Computed values

compound, case, method, remark, result
"loss of one H atom from adsorbed C2H2 to the Ru(10-11) surface, leaving CHC* and H*", -, RPBE//rev-vdW-DF2, not checked against measurements, ΔE_r (each adsorbed species calculated separately) -0.20 eV
dissociation step *Rh(CO)2 → *Rh(CO) + *CO on the (110) facet of RhAl terminated by both Al and Rh, -, rev-vdW-DF2, this method puts whole depositions too far uphill, ΔE_r (each adsorbed species calculated separately) 0.37 eV
"MoO(NH)(OH)Cl2_ads → MoO(NH)Cl2_ads + OH_ads on Mo2N(001) (β phase, Mo/N surface termination)", -, optB88-vdW//rev-vdW-DF2, this method puts whole depositions too far uphill, ΔE_r (each adsorbed species calculated separately) -0.34 eV
"Si(111) capped by a monolayer of H, one on each topmost Si", "etch step (*Si)SiCl3 → *SiCl + SiCl2(g) (SiCl2 leaving), periodic surface cell, 1.15 nm² in area", r²SCAN+rVV10, not checked against measurements, E_rxn to the adsorbed product state 1.72 eV
clean (110) surface of molybdenum, "reaction ZnEt2 → ZnEt* + Et* (ZnEt2 = diethylzinc) at a full inhibitor layer of (dimethylamino)trimethylsilane (bound by SiMe3(NMe2) → SiC5H14N* + ½ H2; 2.0 per nm²), 1.54 nm² of surface per supercell", rev-vdW-DF2//r²SCAN+rVV10, "not checked against measurements; the inhibitors move aside, over an unknown barrier", "final-state energy with products adsorbed, relative to reactants at infinite separation -1.52 eV"
elementary step CH3C(O)NCH2* + O* → CH3C(O)NCH* + OH* on Cu(111), -, RPBE//rev-vdW-DF2, not checked against measurements, ΔE_r (each adsorbed species calculated separately) 0.23 eV
amorphous Y2O3, "reaction Y-O + HF → Y-F + H-O of one molecule with one Y-O bond, at one 2.19 Å bond picked as typical, with the attacked Y bonded to 6 O, and the leaving O to 4 Y at angles of 107°, 110° and 133° to the bond", PBE0-D3(BJ) on r²SCAN+rVV10 geometries, the same calculation in r2SCAN+rVV10 missed its lab check on reaction energies; a learned potential made the glass; other bonds change too; the search is unsure in glasses with a metal; the molecule falls apart with no barrier; the attacked bond doesn't fully break, "ΔE_rxn (vs. free molecule + empty glass, negative = favourable) -1.18 eV"
"loss of one H atom from adsorbed NH3 to the Rh(111) surface, leaving NH2* and H*", -, optB88-vdW//rev-vdW-DF2, not checked against measurements, ΔE_r (each adsorbed species calculated separately) 0.19 eV